{"compound": "tetragonal Sc5PdSn4", "space_group": "P4/mmm", "method": "PET-OMAD-S (machine-learned potential)", "remark": "without LO-TO splitting", "highest zone-center phonon frequency [cm⁻¹]": 228}